Computed values

formula	symmetry	system	theory	computed smallest direct gap [eV]
K2TlBr3	Immm	(001) slab, 7.0 Å film	HSE12	4.612